DFT results

formula  space group  case  functional  remark  result
CsMgAlTe3  C2/c  (001) surface  r2SCAN+rVV10  -  surface energy 0.23 J/m²
CsBaSrLaMg8Al8N16  I-4  (1 1 0) surface  r²SCAN  may be polar  surface energy 1.52 J/m²
GdGa18B5N24  P1  -  r²SCAN  -  formation energy -0.65 eV per atom
YSc3S6  Ia-3  -  r²SCAN  -  formation energy -2.20 eV per atom
LiSi2N3  Pbcn  -  r²SCAN  -  magnetic moment 0.00 μB per atom
ZnTiMoO6  Pbcn  -  HSE  -  computed band gap 3.94 eV
Sc3TiC2  Pmma  -  r²SCAN  -  volume 16.5 Å³ per atom
Tl10Sr9O14  C2/m  -  r²SCAN  -  bulk modulus 33 GPa
Rb2BeSiTe2Se2  C2/c  -  r2SCAN+rVV10  -  density 4.01 g/cm³; energy above competing phases 30 meV/atom; cohesive energy 3.49 eV/atom
Sc6TaTe7I7  R32  -  r2SCAN+D4  -  formation energy -1.21 eV per atom
LiAlTi2O6  R3  -  r²SCAN  -  density 3.90 g/cm³; energy above competing phases 25 meV/atom; cohesive energy 6.32 eV/atom
Pd4AsS7  P2_1  (0 1 0) surface, slab: large  r²SCAN  -  adsorption energy of H by r2SCAN -0.19 eV; adsorption energy of S by r2SCAN 0.48 eV; adsorption energy of H less that of S by r2SCAN -0.67 eV